crystal & system & functional & ΔE_sub [eV] \\
\hline
C54 TiSi2 & Mo incorporated on the Ti sublattice (MoTi), 1 in every 12 substituted & PET-OMat-S (machine-learned potential) & 0.1 \\